Simulation summary

PBEsol predicts that orthorhombic InBNSb (Pmm2) has a V/N of 17.8 Å^3/atom.